{"formula": "reaction Mo((CH3)3CN)2Cl2* → Mo(CH3C(CH2)(CH3)N)((CH3)3CN)Cl2* + H* on Mo(110) precovered with 11.4 Si per nm²", "case": "1.75 nm² cell", "xc": "rev-vdW-DF2", "remark": "this method missed its lab check on clean surfaces' barriers; the surface itself rearranges; an adsorbed state may be short-lived", "activation barrier from the adsorbed reactant [eV]": 1.77}
{"formula": "TaC/Zn0.67Mg0.33O/TaC stack in short circuit ((0001)-oriented wurtzite film, C-terminated (111) electrodes)", "case": "8 cation planes thick, ordered alloy with zigzag chains of the rarer cation, rock-salt TaC strained to fit the film, abrupt single-domain model", "xc": "LDA on r2SCAN+rVV10 geometries", "remark": "not checked against measurements; a band edge is near the Fermi level in r2SCAN+rVV10, so carriers may spill into the film", "out-of-plane electric field in the film (negative if it opposes the polarization) [MV/cm]": 9.2}
{"formula": "monoclinic hafnium oxide", "sg": "P2_1/c, No. 14", "case": "tungsten-carbon pair (W_Hf–C_O), charge -2, spin 1, on the O site with 4 Hf at a mean 2.20 Å, about C1 symmetry, nucleus: O with 3 Hf at 2.10 to 2.23 Å and 1 W at 2.17 Å, 2.17 Å from the atom with the most spin", "xc": "r2SCAN on HSE06 geometries", "remark": "in a test radical the isotropic part was over 25% off the all-electron value", "isotropic ¹⁷O hyperfine coupling a [MHz]": -4.37, "axial ¹⁷O hyperfine coupling b (A∥ = a + 2b) [MHz]": -2.19}
{"formula": "OH- and H-covered (10-10) face of GaN (one OH on each topmost gallium, one H on each topmost nitrogen)", "case": "etch step *NH + HI(g) → I (on 1 Ga) + *NH-H (HI splitting its H-I bond), 0.99 nm² cell", "xc": "r2SCAN+rVV10", "zero-point correction to the reaction energy (from the separated reactants to the product) [eV]": 0.16}